Computed values

crystal, case, functional, dav(B–O_carboxyl) [angstrom], ⟨r(B–OOH)⟩ [angstrom], nHB donated to outer-shell waters, H-bond count with outer waters (solute as acceptor)
[B(C3H2O4)(OH)2]⁻ anion in water, "tetrahedral, singlet, ligand bound by 2 carboxyl O; ligand, in any protonation state: malonate", B3LYP-D4/C-PCM with 12 explicit outer waters, 1.527, 1.427, 2, 6